Simulation summary

* cubic AlRu [Pm-3m, No. 221], freestanding 0.21-nm-thick (110)-oriented thin film, 1 atomic layer: DFT-r2SCAN (remark: magnetic here, unlike the bulk, perhaps spuriously) largest local magnetic moment on any atom 1.55 μ_B, lowest site magnetic moment (largest moment taken as positive) -0.05 μ_B, sum of local magnetic moments per 2-atom cell 1.50 μ_B
* a-SiO2 with a surface OH coverage of 4.1 per nm², reaction O-H* + Si3H8 → O-SiH2(SiH3)* + SiH4, 1.45 nm² cell: r²SCAN+rVV10 (remark: not checked against measurements; one patch of a glass that a learned potential made; the slab has a lower form) final-state energy with products adsorbed, relative to reactants at infinite separation -1.24 eV, reaction energy to the fully separated products, referenced to the separated reactants -1.09 eV, gaseous product desorption energy 0.15 eV
* a-InGaZnO4 (cooling rate 3 K/ps), In atom (bonded to 5 O at 2.13 to 2.19 Å), defect-free, quenched sample 7: HSE06 on r²SCAN geometries (remark: such values missed their lab check, which had only other elements; a learned potential made the glass; the sign means little, as η is near 1) C_Q(¹¹⁵In) 98 MHz
* loss of one H atom from adsorbed CH3CNHCH to the Ru(10-15) surface, leaving CH3CNHC* and H*: rev-vdW-DF2 (remark: this method missed its lab check) activation barrier relative to the adsorbed reactant 0.40 eV
* clean Si(001)-(2×1) under +3.0% biaxial strain, reaction PH3(g) → PH2* + H* (dissociative adsorption) at the two atoms of one dimer (bare Si and bare Si), 2.51 nm² cell: r²SCAN+rVV10 r(P-Si), bond formed, in the product geometry 2.27 Å, r(H-Si), bond formed, in the product geometry 1.49 Å
* gas-phase reaction WF6 + H2 → WHF5 + HF: transition-state theory on PBE0-D3(BJ) (remark: not checked against measurements) common logarithm of the pseudo-unimolecular rate constant in s⁻¹ at 200 °C with the co-reactant at 100 Pa -14.6, common logarithm of the pseudo-unimolecular rate constant in s⁻¹ at 300 °C with the co-reactant at 100 Pa -11.2, common logarithm of the pseudo-unimolecular rate constant in s⁻¹ at 400 °C with the co-reactant at 100 Pa -8.9
* 4H-SiC(0001), with one H on each top Si atom, after adsorbing 6.1 HCl per nm², removal of one surface atom as CCl4(g), 0.98 nm² cell: r²SCAN+rVV10 (remark: not checked against measurements; a rebuilt layer, which a real surface needn't reach; an upper bound; on the hexagonally stacked one of this polytype's two terraces) ΔE_removal at the most favorable site found, with any ligands drawn from the surface 7.98 eV
* bare Mo(110), reaction Mo(NtBu)2(NMe2)2 → Mo(NtBu)(NMe2)2* + NtBu* (Mo(NtBu)2(NMe2)2 = bis(tert-butylimido)bis(dimethylamido)molybdenum) at a full inhibitor layer of aniline (bound by aniline → C6H6N* + ½ H2; 2.6 per nm²), less one molecule per cell,, 1.54 nm² cell, gas at 10 Pa: transition-state theory on rev-vdW-DF2//r²SCAN+rVV10 (remark: not checked against measurements; with estimated vibrations) log10 k_fwd (k_fwd in s⁻¹, adsorbed reactant) at 250 °C -6.2
* the Σ19 (532)[-111] symmetric tilt grain boundary in diamond-cubic Ge: DFT-PBEsol (remark: not checked against measurements; a lower structure may exist; may depend on the cell's size) interfacial energy of the grain boundary 0.629 J/m2
* SiI3OH(ads) on the mixed Mo–Si termination of tetragonal MoSi2(110): detailed balance with unit sticking on rev-vdW-DF2 (remark: this method missed its lab check on binding energies) log10 k_des (s⁻¹) at 200 °C -13.4, log10 k_des (s⁻¹) at 300 °C -8.0, log10 k_des (s⁻¹) at 400 °C -4.2